Simulation summary

sphalerite ZnSe, N$_{\mathrm{Se}}$-Al$_{\mathrm{Zn}}$ associate, charge 0, C3v symmetry, local vibrational mode: the 2nd highest of 4, 2-fold degenerate
functional: DFT (r2SCAN)
harmonic wavenumber: 482 cm-1
harmonic wavenumber (64-site cell, one k-point): 480 cm-1
harmonic wavenumber (¹⁵N in place of ¹⁴N at the defect's N): 467 cm-1

initially bare β-Si3N4(10-10), after adsorbing 0.8 HBr per nm², 1.32 nm² cell
functional: r²SCAN+rVV10
remark: a rebuilt layer, which a real surface needn't reach; from a provisional projection
mean ICOHP of the intact back bonds to N before the modification (surface Si bonded to 1 Br of the added atoms): -9.75 eV
mean ICOHP of the intact back bonds to N after the modification (surface Si bonded to 1 Br of the added atoms): -8.06 eV